Computed values

bare Rh(111), band of the up-and-down vibration of H bonded to three Rh (one mode per cell) at the reacting site before the step F* + H* → HF (earlier: HF dissociates at a bond to H), 1.0 nm² cell by rev-vdW-DF2 (remark: such values missed their lab check in r2SCAN+rVV10) -> ν̃_harm 1112 1/cm
amorphous InGaZnO4, reaction In-O + HF → In-F + H-O of one molecule with one In-O bond, at one 2.12 Å bond picked for a low transition state, with the attacked In bonded to 6 O, and the leaving O to 1 Zn and 2 In at angles of 116° and 138° to the bond by r2SCAN+rVV10 (remark: this method missed its lab check on reaction energies; a learned potential made the glass; other bonds change too; the search is unsure in glasses with a metal; the molecule falls apart with no barrier; the attacked bond doesn't fully break) -> ΔEr with respect to the isolated gas molecule and the empty glass host (exothermic if < 0) -1.08 eV
interstitial H in amorphous In-Si oxide (In:Si = 5:1), 155-atom sample no. 3 by DD-PBE0 + transition-state theory with r2SCAN prefactors (remark: a learned potential made the glass; the activation energy is too high, to judge by measurements on In-Ga-Zn oxides) -> log10 of the defect diffusion coefficient in cm²/s for charge state +1 at 100 °C -21.0, log10 of the defect diffusion coefficient in cm²/s for charge state +1 at 200 °C -16.8, log10 of the defect diffusion coefficient in cm²/s for charge state +1 at 300 °C -14.1, log10 of the defect diffusion coefficient in cm²/s for charge state +1 at 400 °C -12.1
reaction Ru(Me-amd)2(CO)2* → Ru(Me-amd)(CO)2* + Me-amd* on Al-terminated RuAl(100) precovered with 22.3 Ru per nm², 1.61 nm² cell, Me-amd: N,N'-dimethylacetamidinate by harmonic transition-state theory on RPBE//rev-vdW-DF2 (remark: the surface itself rearranges; the layer rearranges into a higher form than its reference, and a lower one may exist; the search may have missed a lower arrangement of the layer; no saddle, as the path falls straight to the products; may be too fast, as any rise to the separated fragments isn't counted) -> log10 of the reactive sticking coefficient at 300 °C 0.0
C in place of O with additional H near the interface of amorphous SiO₂ atop amorphous InGaZnO₄ in model 2, z = 6.6 Å into amorphous InGaZnO₄, with z = 0 at interface 1 by HISS (remark: one site in one model; a metastable level in HSE06; the passivant doesn't stay bonded at the defect; the same calculation in HSE06 missed its lab check) -> thermodynamic charge-state transition energy (0/-1) measured from the valence band top of amorphous InGaZnO₄ 2.22 eV
A-type La₂O₃, Sr–H complex (Sr(La)–Hᵢ), charge 0, atom: O with 3 La at 2.34 to 2.42 Å and 1 Sr at 2.44 Å, 2.4 Å from the defect by r2SCAN ΔSCF (remark: such values missed their lab check) -> O 1s core-level shift relative to the same site in the perfect crystal -0.14 eV, O 1s binding energy minus its site-averaged value in the defect-free lattice -0.01 eV, initial-state contribution to the O 1s core-level shift relative to the same site in the perfect crystal -0.17 eV, final-state term of the O 1s CLS (referenced to the equivalent site in the defect-free bulk) 0.03 eV
an O vacancy with added 2 F near the interface of SiO2 on Si(001) (model 3), 0.3 Å into the Si from interface 1 by HSE (remark: one site in one model; a metastable level; this method missed its lab check) -> Fermi energy relative to the Si VBM at which charge states +2 and +1 are equally stable 0.16 eV
diffusion of the pair of substitutional C and a vacancy on Si sites along the (101) twin boundary in MnP-type NiSi by GGA-PBEsol (remark: not checked against measurements) -> migration barrier Em, [010] direction 0.84 eV, migration barrier Em, [1̄01] direction 1.57 eV, lowest activation energy for migration along the boundary minus that in the bulk -0.07 eV, migration barrier in the easiest direction minus the bulk's, plus the segregation energy -0.23 eV
zinc-blende AlP, substitutional Nb on the Al site (NbAl) by HSE -> zero-phonon transition energy for electron capture by the q = +1 defect 1.28 eV, reorganization energy for electron capture by the q = +1 defect 0.18 eV, average phonon energy for electron capture in charge state +1 46 meV, lower bound on the Huang–Rhys factor S for electron capture in charge state +1 3.9, classical barrier for nonradiative electron capture in the +1 charge state 1.68 eV, PL band maximum ħω_max for radiative capture of a CBM electron in charge state +1 1.10 eV
Y/P co-substituted Pca2₁ Hf₀.₅Zr₀.₅O₂ (Y on 3.12% of cation sites, P on 3.12% of cation sites), no applied stress, one SQS realization with cell contents Hf₁₅Zr₁₅YPO₆₄ by r2SCAN+rVV10 -> mean strain-clamped static permittivity, electronic plus ionic 23.1, static dielectric constant for E ∥ a (long axis), clamped cell 20.0, clamped static relative permittivity along b 24.3, static relative permittivity εr along the polar c-axis at constant strain 25.1
Ni₂Al₃ (P3̄m1), Rh diffusion by exchange with a vacancy, substitutional on the Al site, paired with V_Al by r²SCAN (remark: not checked against measurements; the host rearranges differently round the pair and the lone vacancy; in the lowest pair an atom of Ni has filled the Al vacancy and left its own site empty) -> binding energy of the solute–vacancy pair (positive values mean binding) 0.30 eV
dangling bond on an N atom bonded to two Si and one Ga, near Si₃N₄/polar-Al₀.₂₅Ga₀.₇₅N interfaces, 1.3 Å into amorphous Si₃N₄ from interface 1 (metal-polar Al₀.₂₅Ga₀.₇₅N(0001)/Si₃N₄) by TASK (remark: one site in one model; one charge is only metastable; the glass itself may hold the carrier; the carrier is trapped on other atoms nearby; the same calculation in HSE06 missed its lab check) -> Et − Ev (0/-1), Al₀.₂₅Ga₀.₇₅N 0.66 eV
BN (F-43m), vacancy of N, net spin 1 μB at charge 0 and 0 μB at charge -1 by HSE -> trap level Et − Ev (0/-) 4.71 eV, trap depth Ec − Et (0/-) 1.07 eV
periclase (MgO), N–Na complex (NO–NaMg), charge +1, spin 1/2, about Cs symmetry, nucleus: N with 1 O at 1.46 Å, 4 Mg at 1.96 to 2.38 Å and 1 Na at 2.70 Å, part of the defect and with the most spin by r2SCAN on HSE06 geometries (remark: this charge is never the stable one) -> ¹⁴N quadrupole coupling constant e²qQ/h -9.08 MHz, integrated spin magnetization in the atom's Voronoi volume 0.715 electrons
the gas-phase protolysis Hf(N(CH3)2)3Cp + HCl → Hf(N(CH3)2)2CpCl + HN(CH3)2 by ωB97X-D3(BJ) -> distance between the newly bonded Hf and Cl atoms in the first product 2.41 Å, Mayer bond index for the Hf-Cl bond formed in the first product 1.01, Hirshfeld partial charge on the Hf atom of the first product 0.58 e, length of the newly formed H–N bond in the second product 1.01 Å, Mayer bond order (MBO) of the newly formed H–N bond in the second product 0.98
2-atom Nb cluster adsorbed on Si(111) whose top Si atoms each carry one CH₃, most stable cluster geometry obtained, surface reaction not included by GGA-PBEsol (remark: the same calculation in r2SCAN+rVV10 missed its lab check; an atom lies within the surface; includes the cost of raising sunken adatoms to the surface; rests on an intact structure that is metastable against reacting with the surface) -> energy gain per atom on clustering of isolated adatoms (positive if clustering is favorable) -1.30 eV, E_detach (one atom to an isolated adatom) -2.60 eV
TiSi₂ (Fddd), Bi impurity, chemical-potential range limited by precipitation of the pure elements or by vacancies forming spontaneously, without other compounds as competing phases by optB86b-vdW on r2SCAN geometries (remark: the same calculation in r2SCAN missed its lab check) -> Ti-rich equilibrium activation enthalpy of diffusion via V_Si, with its most stable site as the zero of energy 2.12 eV, equilibrium activation energy Q for diffusion via Si vacancies in the Si-rich limit, measured from its lowest-energy site 2.95 eV
the aqueous oxidation of the Si-Si bond of SiHF2-SiH3 (a cluster model of silicon) by H2O2 with NH3, 3 further explicit waters, etchant at 1 mol/L, its parts already together, multistep oxidation by r2SCAN-D4/SMD//B3LYP-D4 (remark: this method missed its lab check) -> ΔGRC relative to isolated reactants (T = 25 °C) 22.5 kJ/mol, Gibbs energy of activation for TS1 measured from the separated reactants (Si-O formation and H transfer, 25 °C) 24.0 kJ/mol, free energy ΔG of the reaction intermediate referenced to infinitely separated reactants (adduct, 25 °C) -19.3 kJ/mol, ΔG(TS2) vs. separated reactants (Si–O formation, Si–Si and O–O scission, H transfer, 25 °C) -24.6 kJ/mol, product-complex free energy at 25 °C, referenced to the free reactants -557.7 kJ/mol
bare GaN(10-10), Cl atom (in Cl4Si2; bonded to Si, and to Ga of the surface; one of 2 alike) of reacted Si2Cl6 (split into Cl4Si2 (on Ga and N) and 2 × Cl (on Ga)), coverage 1.01 per nm² by HSE06 ΔSCF on r2SCAN+rVV10 geometries (remark: not checked against measurements; other products may be lower) -> Cl 2p3/2 binding energy minus that of Cl bonded to Si in gaseous Si₂Cl₆ -1.23 eV
second transition state in the aqueous cleavage of the Si-N bond of Si(NH2)F2-NHSiH3 (a cluster model of silicon nitride) by F⁻ with NH4⁺, 3 further explicit waters, etchant at 1 mol/L, its parts already together, associative path; at this point: H transfer by B3LYP-D4/C-PCM -> r(Si–N_leaving) 1.713 Å, magnitude of the imaginary vibrational frequency 975 1/cm
single Se atom on free-standing graphene, divacancy with 4 rim C → O substitutions by transition-state theory on HSE06-D3(BJ) on r2SCAN+rVV10 geometries (remark: not checked against measurements; bonds of the sheet break open; the atom probably desorbs more easily than it passes; rough, by a factor of ten or more; no tunnelling) -> decimal logarithm of the 25 °C crossing rate in s⁻¹ over the through-sheet barrier from the as-landed state -27.5, decimal logarithm of the 400 °C crossing rate in s⁻¹ over the through-sheet barrier from the as-landed state -5.5
reaction TaCp2(NH)* → TaCp2N* + H* on N-terminated ε-TaN(10-11) by rev-vdW-DF2 (remark: this method missed its lab check) -> reaction barrier measured from the adsorbed reactant 1.44 eV
non-crystalline In–Ga–Zn oxide with [In]:[Ga]:[Zn] = 10:1:1, O atom (of those within 4 Å) whose 1s level changes most at an O vacancy (charge +2) by r²SCAN (remark: such values missed their lab check; a learned potential made the glass; some sites aren't minima in HSE06; some sites include a lasting rearrangement of the glass) -> ¹⁷O C_Q magnitude (mean of 33 sites) 3.29 MHz, smallest magnitude of C_Q = e²qQ/h for ¹⁷O among 33 sites 0.53 MHz, ¹⁷O NMR quadrupolar coupling magnitude abs(C_Q), highest of 33 sites 6.36 MHz, 1σ variation over 33 sites in the unsigned ¹⁷O NMR quadrupolar coupling C_Q 1.41 MHz, average of abs(C_Q) for oxygen-17 over the 3 sites where it is bound to 2 In, 1 Ga and 1 Zn 3.17 MHz, size of the quadrupole coupling C_Q of ¹⁷O, mean over the 6 sites where it's bonded to 3 In 4.44 MHz
Si0.5Ge0.5(100), with OH on each dimer's Si and H on its Ge, on alternate sides of the row, recoil ejection of GeH from the surface, kick along the outward normal to the group GeH as a whole, which has 1 Ge-Ge and 2 Ge-Si bonds to the surface and whose Ge lies 2.12 Å below the highest atom, 1.22 nm² cell at 0 K, one trajectory after a recoil of 8.166 eV, the departing fragment being the kicked atoms with any ligands that hung on them, less any that have broken away by r2SCAN molecular dynamics -> surface-ward force on the departing fragment at 144.74 fs 0.31 eV/Å, surface-ward force on the departing fragment at 182.16 fs -0.89 eV/Å
O-doped 2H-MoS₂ (P63/mmc) with 1% of S sites substituted (3.7×10²⁰ cm⁻³), ordered uncharged dopants in a bulk layered crystal, r2SCAN+rVV10-optimized lattice of the undoped material, spin-orbit effects ignored by TASK on r2SCAN+rVV10 geometries (remark: not checked against measurements; the band edge that is followed isn't the host's outermost in this method) -> calculated undoped band-gap energy Eg0 1.226 eV
Mo (Im3̄m), lead as a solute on the (110) face, one Pb solute per 8.1 Å of ledge, unreconstructed vicinal (5 4 1̄) face with ledges along [11̄1] and terraces 11.5 Å across, energy zero taken as Pb embedded mid-terrace in the top layer, replacing one Mo by RPBE on rescaled PBEsol geometries (remark: not checked against measurements) -> relative energy of the solute on a step-edge Mo lattice site -0.30 eV, site energy of the solute adsorbed at the step, with a bulk reservoir for the extra molybdenum atom -0.33 eV, energy of the terrace adatom site, with the extra Mo atom at its bulk chemical potential 0.25 eV
bare rutile TiO2(110), reaction TiCl4 → TiCl3* + Cl* (dissociative adsorption), 1.15 nm² cell by r2SCAN+rVV10 (remark: this method missed its lab check on barriers; no saddle was found; sensitive to the slab's thickness; the barrier from the intact adsorbed state is unknown) -> Ea from the start of the path 0.00 eV
SiO₂ (amorphous) on Ga₂O₃(001) (β phase), O atom (bonded to 1 Si at 1.64 Å and 2 Ga at 1.94 to 1.96 Å; 0.6 Å into the β-Ga2O3 from the interface) in a stack by PBEsol ΔSCF on HSE06 geometries (remark: atoms' shifts narrowly missed their lab check; one small model of the interface) -> O 1s CLS vs. the average BE in the β-Ga₂O₃ interior 0.33 eV, initial-state part of the O 1s shift (relative to the mean line inside the β-Ga2O3) -0.22 eV, final-state (screening) part of the O 1s shift (relative to the mean line inside the β-Ga2O3) 0.55 eV
one additional O atom incorporated in an amorphous Ni₅₀Zr₅₀ matrix, single model cell, deepest site, distances to Zr of 2.25, 2.26, 2.27, 2.34, 2.34, 2.39 Å, excluding zero-point vibrations by PBEsol on rescaled r2SCAN geometries (remark: not checked against measurements; a site's energy may be too low, if the glass itself settled; a most stable site has a host atom moved to another place, and a lower one may have been missed; a learned potential made the glass) -> solution energy per atom at the energetically most favourable site, relative to spin-triplet O₂(g) -5.05 eV
P on Si's site near the interface of nitrided SiO2 on the polar faces of 4H-SiC, 0.7 Å into the 4H-SiC from interface 1, the Si face, (0001), of 4H-SiC against nitrided SiO2 by HSE (remark: one site in one model; one charge is only metastable; this method missed its lab check) -> ε(+1/-1) − E_VBM, 4H-SiC 3.22 eV
monoclinic (P21/c) ZrO2 with Ho on 6.25% of the cation sites and compensating vacancies on 1.56% of the O sites, stress-free, one quasi-random Zr30Ho2O63 cell by r²SCAN -> mean strain-clamped static permittivity, electronic plus ionic 19.7, lowest principal low-frequency permittivity at constant strain, electronic plus ionic 16.7, second-largest principal static permittivity at constant strain 20.3, largest principal static dielectric constant at fixed strain 22.0
gas-phase dissociation NbCl5(NHMe2) → NbCl5 + HNMe2 by B2GP-PLYP-D3(BJ)//ωB97X-D3(BJ) (remark: not checked against measurements) -> BDE at 0 K 1.28 eV